Computed values

Formula  Space group  Functional  Remark  Sc2Ge2Se5–Sb2Ge2Se5 mixing energy (P-3m1 endmembers as reference) [meV/atom]
ScSbGe2Se5  P3m1  LDA  doubtful: it includes the strain energy of another functional's geometry  -5.955